DFT results

formula, symmetry, theory, remark, Pugh ratio (K/G), vl [km/s], transverse acoustic velocity [km/s], mean sound velocity vm [km/s], TD [K], theoretical minimum κL [W/m·K]
tetragonal CaIr2GaGe, P4/nmm, r2SCAN meta-GGA, "metallic, and in good metals electrons carry most of the heat", 3.04, 4.47, 2.14, 2.40, 273, 0.71